formula  space group  case  method  remark  result
tetragonal Sr2TeH2  I4/mmm  Se incorporated on the Te sublattice, 1 out of 9  vdW-DF-cx  doubtful: it includes the strain energy of another functional's geometry  substitutional energy -0.39 eV
IrGa2O6  Pnnm  (100) surface, 9.0 Å film  r²SCAN  -  computed energy gap 0.00 eV